Relaxed structures from a DFT study of the aqueous equilibrium [Fe(H3SiO4)(H2O)5]⁺ ⇌ [Fe(H3SiO4)(OH)(H2O)4] + H⁺; ligand, in any protonation state: silicate

They can include metastable forms and fragments. Learned potentials proposed many of the starting structures.

A dissolved species (1 Fe, 10 H, 8 O and 1 Si atoms, quintet), relaxed in B3LYP-D4 in a continuum of water:
20
pbc="F F F"
Fe 0.968 0.389 0.805
O 0.678 -0.838 -0.7
Si -0.72 -1.408 -1.2
O -1.457 -2.435 -0.139
O -1.699 -0.074 -1.444
O -0.675 -2.32 -2.571
O 1.869 0.852 2.441
O -0.621 -0.787 2.048
O 2.452 1.559 -0.479
O -0.685 1.765 0.316
H -1.366 -2.111 0.779
H -2.635 -0.222 -1.644
H -0.34 -1.903 -3.378
H 2.688 1.353 2.321
H -0.225 -1.249 2.805
H -1.294 -0.205 2.435
H 2.285 2.515 -0.503
H 2.39 1.276 -1.406
H -0.396 2.575 -0.133
H -1.215 1.269 -0.354

A dissolved species (1 Fe, 12 H, 9 O and 1 Si atoms, quintet), relaxed in B3LYP-D4 in a continuum of water:
23
pbc="F F F"
Fe 0.815 0.395 -0.014
O -0.902 -0.519 0.853
Si -1.562 -1.668 -0.024
O -2.639 -2.664 0.741
O -0.459 -2.716 -0.648
O -2.366 -0.893 -1.28
O -0.36 0.902 -1.849
O 2.276 1.936 -0.591
O 1.661 -1.172 -0.908
O 1.936 0.155 1.893
O -0.421 2.073 0.989
H 1.443 -0.351 2.559
H 2.556 2.55 0.106
H 2.47 -1.487 -0.482
H -1.008 1.327 1.246
H -1.196 0.379 -1.819
H 0.427 -2.248 -0.786
H -3.456 -2.262 1.071
H 2.028 2.5 -1.342
H -0.047 2.41 1.819
H -2.763 -1.448 -1.968
H 2.198 0.974 2.343
H -0.632 1.83 -1.91

A dissolved species (1 Fe, 12 H, 9 O and 1 Si atoms, quintet), relaxed in B3LYP-D4 in a continuum of water:
23
pbc="F F F"
Fe 0.712 0.312 -0.013
O -0.61 -0.855 -0.873
Si -1.792 -1.542 -0.007
O -1.339 -2.189 1.373
O -2.613 -2.658 -0.946
O -2.912 -0.314 0.373
O 0.867 1.841 -1.604
O 2.099 1.644 1.053
O 2.524 -0.674 -0.827
O -0.926 1.54 0.976
O 0.835 -0.927 1.814
H -2.703 -2.437 -1.885
H -3.391 0.062 -0.382
H 0.031 2.282 -1.826
H 1.224 1.534 -2.453
H 2.107 2.559 0.732
H 1.936 1.708 2.008
H 2.621 -0.64 -1.792
H 2.598 -1.615 -0.6
H -1.071 2.394 0.54
H -1.757 1.028 0.824
H -0.021 -1.509 1.716
H 1.581 -1.544 1.798

A dissolved species (1 Fe, 8 H, 7 O and 1 Si atoms, quintet), relaxed in B3LYP-D4 in a continuum of water:
17
pbc="F F F"
Fe 1.367 -0.299 -0.91
O -0.19 2.422 2.297
Si -0.331 0.993 1.495
O -0.754 -0.1 2.658
O -1.552 1.058 0.362
O 1.012 0.686 0.706
O 2.838 -0.579 -2.072
O 0.382 -2.17 -0.47
O -0.46 0.248 -1.995
H -0.89 2.675 2.917
H -0.935 -1.009 2.374
H -2.475 1.096 0.653
H 2.669 -1.145 -2.839
H -0.193 -2.543 -1.157
H 0.915 -2.911 -0.141
H -1.054 0.579 -1.278
H -0.348 0.998 -2.601

A dissolved species with 12 outer waters (1 Fe, 34 H, 20 O and 1 Si atoms, quintet), relaxed in B3LYP-D4 in a continuum of water:
56
pbc="F F F"
Fe 0.935 0.78 1.118
O 0.785 -0.876 0.091
Si -0.399 -1.453 -0.811
O -1.046 -2.851 -0.227
O -1.588 -0.307 -0.913
O 0.121 -1.847 -2.331
O 2.065 1.855 2.324
O -0.197 -0.088 2.881
O 1.984 1.753 -0.704
O -0.89 1.831 0.511
H -1.179 -2.847 0.759
H -2.53 -0.583 -1.092
H 0.869 -1.279 -2.644
H 2.987 1.874 2.021
H 0.393 0.045 3.663
H -0.977 0.501 3.03
H 1.513 2.597 -0.883
H 1.95 1.213 -1.524
H -0.642 2.627 -0.014
H -1.298 1.169 -0.107
O 2.216 -0.158 -2.765
H 2.711 -0.031 -3.588
H 2.831 -0.615 -2.133
O 3.387 -1.326 -0.602
H 3.856 -0.56 -0.21
H 2.455 -1.238 -0.275
O -1.29 -2.595 2.448
H -0.861 -1.727 2.652
H -0.774 -3.252 2.939
O 0.397 3.986 -0.544
H 0.701 4.277 0.359
H 0.18 4.787 -1.043
O -3.75 -3.01 -3.212
H -3.018 -2.604 -3.735
H -3.302 -3.704 -2.672
O -2.343 -4.799 -1.631
H -2.896 -5.293 -1.007
H -1.869 -4.13 -1.079
O 4.423 1.155 0.389
H 5.196 1.536 -0.052
H 3.642 1.543 -0.069
O 1.286 4.376 1.971
H 1.571 3.429 2.155
H 0.58 4.558 2.609
O 1.779 0.62 4.636
H 1.98 1.172 3.82
H 1.526 1.253 5.324
O -1.585 -1.842 -4.492
H -0.966 -1.819 -3.722
H -1.759 -0.911 -4.698
O -2.298 1.666 2.851
H -2.189 2.443 3.42
H -1.898 1.92 1.986
O -4.1 -1.073 -1.361
H -4.639 -0.37 -1.754
H -4.036 -1.779 -2.062

A dissolved species with 12 outer waters (1 Fe, 36 H, 21 O and 1 Si atoms, quintet), relaxed in B3LYP-D4 in a continuum of water:
59
pbc="F F F"
Fe 1.148 0.225 0.22
O -0.211 -1.354 0.683
Si -0.638 -2.273 -0.548
O -1.349 -3.703 -0.173
O 0.663 -2.667 -1.491
O -1.694 -1.358 -1.473
O 0.187 0.638 -1.839
O 2.379 2.13 -0.312
O 2.503 -0.969 -0.716
O 2.129 0.1 2.173
O -0.345 1.666 0.889
H 1.534 -0.106 2.933
H 1.748 2.743 -0.744
H 3.089 -1.413 -0.087
H -1.26 1.348 0.698
H -0.632 0.097 -1.883
H 1.459 -2.08 -1.258
H -1.976 -3.716 0.595
H 2.979 1.811 -1.034
H -0.286 1.947 1.842
H -1.966 -1.685 -2.372
H 2.498 0.985 2.383
H -0.084 1.579 -1.842
O -2.167 -2.212 -3.987
H -1.2 -2.228 -4.214
H -2.553 -1.526 -4.552
O -2.902 -3.678 2.066
H -2.482 -2.877 2.472
H -3.825 -3.427 1.911
O 0.545 -2.343 -4.221
H 0.616 -2.518 -3.251
H 0.943 -1.45 -4.322
O 0.031 3.346 -1.21
H -0.257 2.995 -0.336
H -0.415 4.196 -1.335
O 1.659 0.26 -4.119
H 1.1 0.441 -3.323
H 1.356 0.889 -4.791
O 2.76 2.798 2.308
H 3.593 3.229 2.552
H 2.763 2.718 1.325
O -1.569 -1.437 2.907
H -1.057 -1.382 2.034
H -2.289 -0.767 2.828
O 0.157 2.468 3.412
H 0.226 1.589 3.849
H 1.079 2.692 3.164
O -2.769 0.732 -0.034
H -3.213 1.35 -0.634
H -2.488 -0.034 -0.593
O 3.793 0.764 -2.219
H 3.386 0.024 -1.671
H 3.24 0.757 -3.025
O -3.624 0.38 2.546
H -3.46 1.223 2.994
H -3.4 0.546 1.6
O 0.365 -0.179 4.254
H -0.392 -0.7 3.865
H 0.576 -0.586 5.107
